Relaxed structures from a DFT study of the gas-phase protolysis Ni(CH2CHCH2)Cp + HBr → Ni(CH2CHCH2)Br + CpH

They can include metastable forms and fragments. Learned potentials proposed many of the starting structures.

The products' complex (1 Br, 8 C, 11 H and 1 Ni atoms, singlet), relaxed in ωB97X-D3(BJ):
21
pbc="F F F"
Ni -0.556 -0.425 0.95
C -1.774 0.534 2.22
H -2.678 0.035 2.574
H -1.038 0.792 2.991
C -1.754 1.186 0.977
H -2.626 1.123 0.314
C -0.492 1.509 0.447
H -0.398 1.819 -0.596
H 0.299 1.852 1.126
C 0.128 -0.614 -2.104
H -0.636 -0.69 -2.88
C 0.148 -1.432 -0.875
H -0.475 -2.311 -0.7
C 1.225 -1.054 -0.105
H 1.62 -1.621 0.74
C 2.003 0.001 -0.853
H 3.006 -0.394 -1.1
C 1.191 0.213 -2.102
H 1.439 0.949 -2.87
Br -0.803 -2.401 2.131
H 2.172 0.93 -0.284
